{"compound": "Cd6SSe2Te3", "space_group": "Pmm2", "system": "neutral Te interstitial, 24-atom cell, from the pure elements", "method": "HSE", "formation enthalpy [eV]": 1.59}
{"compound": "Ba2ZnO3", "space_group": "C2/c", "system": "Bi substituting for Zn, 1 in 4", "method": "r²SCAN", "total magnetic moment per cell [Bohr magnetons]": 1, "maximum local spin moment [Bohr magnetons]": 0.122}
{"compound": "ScCr2Te4(001) surface", "space_group": "C2/m", "system": "18.4 Å slab", "method": "GGA-PBEsol", "mean nearest-neighbour (NN) spacing [Å]": 2.684, "distance between the top and bottom atomic planes of the slab [Å]": 17.85, "minimum atomic pair distance r_min [Å]": 2.558}
{"compound": "RhGeO4", "space_group": "Cmmm", "system": "(100) surface, 12.6 Å film", "method": "vdW-DF3-opt1", "E_vac − EF [eV]": 6.76}
{"compound": "CuAl2-type AgIn2", "system": "niobium at the indium position (Nb_In), sublattice concentration 1/16", "method": "r²SCAN", "a-axis lattice constant [Å]": 6.860, "lattice constant c [Å]": 5.629, "average distance from the dopant site to its 15 nearest neighbors [Å]": 3.283, "relative change in volume per atom [%]": -1.952}
{"compound": "LaLuO3", "space_group": "R-3", "system": "(10-11) surface, 9.6 Å film", "method": "r2SCAN+D3(BJ)", "remark": "doubtful: it includes the strain energy of another functional's geometry", "surface energy per unit area [J m-2]": 1.52}
{"compound": "LaRhGa", "space_group": "P-62m", "method": "PET-MAD-S 1.6 (machine-learned potential)", "G_VRH [GPa]": 22.52, "VRH Young's modulus [GPa]": 60.38, "elastic modulus C11 [GPa]": 76.33, "elastic modulus C12 [GPa]": 41.00, "elastic modulus C13 [GPa]": 70.18, "elastic modulus C33 [GPa]": 122.8}
{"compound": "Ca3Ga4Si2(110) surface", "space_group": "C2/m", "system": "7.8 Å slab", "method": "r2SCAN+D3(BJ)-ATM", "calculated E_gap [eV]": 0.00}
{"compound": "Co4NiCu", "space_group": "R3", "system": "aluminum at the cobalt position (Al_Co) (next to 6 Co, 3 Cu and 3 Ni), sublattice concentration 1/16", "method": "r²SCAN", "DOS within ~0.4 eV of EF [states/eV per atom]": 0.797, "spin polarisation in the vicinity of the Fermi level [%]": -64.40, "maximum local spin moment [Bohr magnetons]": 1.942}
{"compound": "SrLaCo", "space_group": "Cmcm", "system": "(100) surface, 7.8 Å film", "method": "r²SCAN", "surface energy per unit area [J m-2]": 0.59}
{"compound": "HfNi6Si4", "space_group": "P-6m2", "system": "neutral hydrogen at an interstitial site (H_i), periodic cell with 33 atoms", "method": "r²SCAN", "maximum atomic displacement in the host lattice [Å]": 0.118}
{"compound": "NaLi2Nb3Rh3In3", "space_group": "Imm2", "method": "HSE", "Debye characteristic temperature from elastic data [K]": 376.2}
{"compound": "Sc4Pt2AgCu", "space_group": "R-3m", "method": "HISS", "DOS within ~0.4 eV of EF [states/eV per atom]": 0.466}
{"compound": "Ba8Sr6Ir", "space_group": "R-3", "system": "lanthanum at the barium position (La_Ba) (12-fold site), sublattice concentration 1/16", "method": "GGA-PBEsol", "DOS within ~0.4 eV of EF [states/eV per atom]": 1.433}
{"compound": "Ta3V3Rh2(10-10) surface", "space_group": "R32", "system": "6.0 Å slab", "method": "optB88-vdW", "remark": "doubtful: it includes the strain energy of another functional's geometry", "surface energy per unit area [J m-2]": 3.00}
{"compound": "TaSn2(100) surface", "space_group": "Fddd", "system": "7.0 Å slab", "method": "HSE", "calculated E_gap [eV]": 0.00}
{"compound": "Zr4N5", "system": "(100) film, about 11 Å thick, with P for the outermost N", "method": "WC", "DOS within ~0.2 eV of EF [states/eV per atom]": 0.164}
{"compound": "Ti3Pd3Ge2Si(10-10) surface", "space_group": "P-62m", "system": "11.3 Å slab", "method": "HSEsol", "remark": "doubtful: it includes the strain energy of another functional's geometry", "surface energy per unit area [J m-2]": 2.33}
{"compound": "InGa4N2As3(11-20) surface", "space_group": "R3m", "system": "7.4 Å slab", "method": "DFT-LDA", "E_vac − E_VBM [eV]": 5.05}
{"compound": "Zn5S2SeTe2", "space_group": "R3m", "method": "HSE", "calculated E_gap [eV]": 1.28}
{"compound": "Sc4CoNi3", "space_group": "P4/mmm", "system": "aluminum at the nickel position (Al_Ni) (site 2 of 2), sublattice concentration 1/12", "method": "MS-B86bl", "remark": "doubtful", "total magnetic moment per cell [Bohr magnetons]": 1.9}
{"compound": "ordered YSn1.5Si0.5", "space_group": "C2221", "method": "HSE", "ΔHf [eV atom⁻¹]": -0.38}
{"compound": "Hf2TaAu(110) surface", "space_group": "P4/mmm", "system": "7.1 Å slab", "method": "HSE", "DOS within ~0.2 eV of EF [states/eV per atom]": 0.650}
{"compound": "MgAsP", "space_group": "Pna21", "method": "GLLB-SC", "effective mass of electrons [m0]": 0.51}